Calculated properties

Compound; Symmetry; Case; lab value; Theory; Remark; Result
MgCdHf2O6; Pmn21; -; -; HSE06@PBE; -; theoretical band gap 4.82 eV
InAlO3; I4/mcm; -; -; SevenNet-0 (machine-learned potential); -; lowest optical phonon at the zone centre (negative if imaginary) -243.3 cm⁻¹
tetragonal Ba2ZrSnO6; No. 123; -; -; PET-MAD-S 1.6 (machine-learned potential); -; volume 14.5 Å³ per atom
tetragonal CoZrP2; No. 129; -; -; DFT (PBE); -; bulk modulus 160 GPa
B1 lithium chloride; -; -; band gap 9.4 eV (NaCl structure); GW (G₀W₀@PBE); -; theoretical band gap 9.16 eV
BaHI; P4/nmm; +2.25% shear strain between [100] and [001]; -; LDA (VWN); -; theoretical band gap 2.24 eV
orthorhombic Pt4PbBi2Sb; No. 25; -1.5% biaxial strain parallel to (001); -; DFT (PBE); doubtful; energy relative to the unstrained cell 4.728 meV/atom
orthorhombic NbMo; No. 35; under biaxial strain of -1.5% in the (001) plane, other dimensions fixed; -; DFT (r2SCAN); -; "mean distance to the nearest neighbour 2.729 Å; shortest distance from Mo to its first shell of neighbours 2.675 Å; longest distance from Mo to its first shell of neighbours 3.199 Å"
trigonal ScB5N6; No. 156; -; -; GFN1-xTB (tight binding); doubtful: the gap is so narrow that the bands may be crossed or inverted; theoretical smallest direct gap 0.108 eV
orthorhombic In2AlAs3; No. 44; at the lattice parameters of In2GaAs3; -; DFT (PBEsol); -; "mean distance to the nearest neighbour 2.517 Å; mean distance from the Al site to its 4 nearest neighbours 2.473 Å"
tetragonal Sn2HfZrO6; No. 99; -; -; DFT (PBEsol); -; mean electron effective mass 0.33 electron masses
Mg4SeTe3; P3m1; -; -; DFT (PBE); -; static dielectric constant 8.0